Simulation summary

| Formula | System | Functional | Remark | Half the slab's total excess 2D stress along the 5.06 Å lattice vector (tensile positive) [N/m] | Surface excess stress per side of the slab, at right angles to the 5.06 Å cell axis (negative if compressive) [N/m] | Magnitude of the excess shear stress per face along the 5.06 Å cell edge [N/m] |
|---|---|---|---|---|---|---|
| a free-standing (110) film of 4 cation layers cut from tetragonal (P42/nmc) Hf0.5Zr0.5O2 | indexed on a 3.6 × 3.6 × 5.2 Å cell, Hf and Zr in alternate planes, with 2 × (O replaced by 2 F) on each face per 26 Å² cell | r2SCAN+rVV10 | not checked against measurements; the film left that phase as it relaxed, and what it became depends on the search | -3.86 | -5.65 | 0.00 |